Calculated properties

[RPBE] F at the [1-10] Σ11 (113) symmetric tilt grain boundary in bcc Mo, area per solute atom of 0.99 nm² (remark: the same calculation in r2SCAN missed its lab check): minimum segregation energy over all sites, relative to a substitutional site in bulk Mo (negative if bound) = -2.47 eV